## MnBe6C2N2 (R-3m)
r2SCAN results
bulk modulus: 202 GPa

## PbSnGe2Te4 (R3m)
r²SCAN+rVV10 results
static permittivity: 195.8

## Na4SnGeBr2Cl6 (Pm)
r²SCAN+rVV10 results
energy of formation: -1.57 eV per atom

## TiTaRe2 (Fm-3m)
r2SCAN results
density: 16.00 g/cm³
energy above competing phases: -8 meV/atom
cohesive energy: 7.44 eV/atom
states at Fermi level: 0.49 per eV per atom

## Ca4YScN4 (P3m1)
r2SCAN results
density: 3.07 g/cm³
energy above competing phases: 60 meV/atom
cohesive energy: 4.87 eV/atom
states at Fermi level: 0.14 per eV per atom

## (0001)-oriented RhSn surface (P-62m)
PBEsol results
surface energy: 1.41 J/m²

## orthorhombic TlF (Pbcm)
HSE06 results
complexity factor of the holes in HSE06: 14.5
hole mass in HSE06, in the lightest direction: 1.42 mₑ
hole mass in HSE06, in the heaviest direction: 4.46 mₑ
least vertical distance from the holes' band to the next, near its edge, in HSE06: 0.00 eV
assured complexity factor of the holes in HSE06: 14.5
assured density-of-states mass of the holes in HSE06: 11.77 mₑ

## EuGe2-type BaSi2
isotropic Eliashberg theory in PBEsol results
superconducting temperature by isotropic Eliashberg theory: 0.4 K
expt.: superconducting temperature = 6.8 K (EuGe2 type)